Computed values

Task: estimate the DD-PBE0 on HSE06 geometries result for Mg on Hf's site next to Ti on Hf's site in monoclinic HfO2 (P21/c) (charge -1, spin 1/2, about C1 symmetry, nucleus: Hf with 7 O at 2.03 to 2.23 Å, 2.17 Å from the atom with the most spin) (remark: this charge is never the stable one; the isotropic part lacks core polarization).
Answer: ¹⁷⁷Hf isotropic hyperfine parameter a_iso -18.4 MHz and dipolar ¹⁷⁷Hf hyperfine coupling constant T (A∥ = a_iso + 2T) -0.80 MHz